Simulation summary

compound, case, method, remark, solution energy (taking up NH3 and giving off H2O) [eV per N]
"t-HfO2 (101) slab in vacuum (P42/nmc, 6 cation layers)", "indexed on a 3.6 × 3.6 × 5.2 Å cell, with 2 H2O taken up on each face, doped with 2 N for O and 1 O vacancy per 45 Å² cell, dopants in the second cation layer at the face with the lower vacuum level before doping", r2SCAN on r2SCAN+rVV10 geometries, not checked against measurements; includes the doped film's leaving its phase, 2.607
"freestanding (111)-oriented Hf0.5Zr0.5O2 thin film 6 cation layers thick, cut from the ferroelectric orthorhombic Pca2_1 phase", "polar axis c, Hf and Zr in alternate planes, with 1 × (OH⁻ added on the positive face and H⁺ added on the negative face), doped with 2 N for O and 1 O vacancy per 45 Å² cell, dopants in the middle layers", r2SCAN on r2SCAN+rVV10 geometries, not checked against measurements, 3.154